Si(100)-(2×1), with one F on each dimer atom, etch step (*Si)2(*SiF)SiF + H2O(g) → (*Si)2SiF(OH) + *SiHF (H2O breaking the Si-Si dimer bond), 1.18 nm² cell by HSE06-D3(BJ)//r²SCAN+rVV10 (remark: r2SCAN+rVV10 missed its lab check on barriers) -> intrinsic activation barrier (referenced to the adsorbed reactants) 1.20 eV
α-cristobalite SiO$_{2}$(101) slab with 4.9 single Si–OH groups per square nanometer of surface, reaction O-Sn(OMe)3* + NH3 → O-Sn(NH2)(OMe)2* + MeOH (co-reactant's ligand exchange; following O-H* + Sn(OMe)4 → O-Sn(OMe)3* + MeOH; the grafted Sn is bonded to one O and one OH of the surface), 1.63 nm² surface cell by HSE06-D3(BJ)//r²SCAN+rVV10 (remark: r2SCAN+rVV10 missed its lab check on barriers) -> transition-state energy above the adsorbed reactants 0.60 eV, transition-state energy relative to the separated reactants -0.48 eV, activation barrier for the reverse reaction, starting from the adsorbed products 0.06 eV, overall energy barrier including desorption (largest rise from any state to a subsequent one) 1.37 eV
amorphous Si$_{3}$N$_{4}$ functionalized with NH$_{2}$ (4.3/nm²) and NH (4.3/nm²), etch step (*N)3SiF + HF(g) → (*N)2SiF2 + *NH (HF breaking the Si-N back bond), at the Si atom initially bonded to one F (1.61 Å) and three N (1.74, 1.74, 1.75 Å), 1.75 Å bond cleaved, 1.16 nm² surface cell by rev-vdW-DF2//r²SCAN+rVV10 (remark: r2SCAN+rVV10 missed its lab check on barriers; a proton is already shared or passed in the adsorbed state; its edge-sharing tetrahedra may be unusually reactive; one patch of a glass that a learned potential made; one site of one small amorphous model; the surface is metastable, as it has a lower form) -> intrinsic activation barrier (referenced to the adsorbed reactants) 1.97 eV
clean Ge(001)-(2×1) apart from the reaction site, reaction SiH2Cl* → SiH2* + Cl* (decomposition of an adsorbed fragment; the group's Cl moves to a surface Ge atom that is bonded to its site, and its Si atom bonds to a surface Ge atom that is bonded to its site) at neighbouring atoms of two dimers in one row (Ge-SiH2Cl and Ge-Cl), surface cell area 2.56 nm² by rev-vdW-DF2//r²SCAN+rVV10 (remark: r2SCAN+rVV10 missed its lab check on barriers; the reference surface relaxed to a lower form) -> activation energy 0.68 eV
H-covered AlN(0001)-2×2 with N adatoms, reaction B(C2H5)3(g) + H* → B(C2H5)2* + C2H6(g) (exchange with a surface group; the molecule's C atom bonds to the surface group's H atom, and the rest of the molecule stays on the surface) at a surface N adatom, 1.00 nm² surface cell by HSE06-D3(BJ)//r²SCAN+rVV10 (remark: not checked against measurements; a higher saddle may lie on the way) -> E$_{act}$, referenced to an intermediate 1.41 eV, transition-state energy relative to the separated reactants -0.97 eV, reverse activation energy from an intermediate 1.31 eV
clean GaP(110) surface, reaction Bi(CH3)3(g) → Bi(CH3)2* + CH3* (dissociative adsorption; Bi(CH3)2 goes to the P atom and CH3 to the Ga atom) at two bonded surface atoms (bare Ga and bare P), 1.25 nm² surface cell by rev-vdW-DF2//r²SCAN+rVV10 (remark: r2SCAN+rVV10 missed its lab check on barriers) -> transition-state energy above the adsorbed reactants 1.07 eV, transition-state energy relative to the separated reactants 0.23 eV, reverse barrier 1.71 eV
unpassivated Cu(111) surface, reaction Cl* + SiH3* → SiH3Cl (ligand's removal by a reducing agent's fragment; following SiH3Cl → SiH3* + Cl*; the grafted Si is bonded to three Cu of the surface), surface cell area 0.88 nm² by r²SCAN+rVV10 (remark: not checked against measurements; a lower path may exist) -> activation energy 0.96 eV, E$_{a}$,rev (from adsorbed products) 0.34 eV
otherwise clean InAs(110), reaction Cl* + H* → HCl(g) (recombinative desorption) at two bonded surface atoms (In-Cl and As-H), 1.57 nm² cell by rev-vdW-DF2//r²SCAN+rVV10 (remark: r2SCAN+rVV10 missed its lab check on barriers) -> activation energy 1.15 eV, E$_{a}$,rev (from adsorbed products) 0.36 eV